{"compound": "wurtzite AlN", "space_group": "P63mc", "system": "interstitial N next to interstitial N, charge +1, spin 1/2, about C1 symmetry, nucleus: Al with 4 N at 1.87 to 1.88 Å, 2.66 Å from the atom with the most spin", "method": "PBEsol on HSE06 geometries", "e²qQ/h of ²⁷Al [MHz]": 4.95, "site spin magnetisation (Voronoi-cell integration) [electrons]": 0.008}
{"compound": "corundum (alumina)", "system": "defect pair of a hydrogen interstitial defect and a zinc dopant on an aluminum site (H_i–Zn_Al), charge -1, spin 1/2, about C3 symmetry, nucleus: Al with 6 O at 1.88 to 1.97 Å and 1 H at 1.95 Å, 1.95 Å from the atom with the most spin", "method": "r2SCAN on HSE06 geometries", "remark": "this charge is never the stable one", "e²qQ/h of ²⁷Al [MHz]": 1.00, "site spin magnetisation (Voronoi-cell integration) [electrons]": 0.001}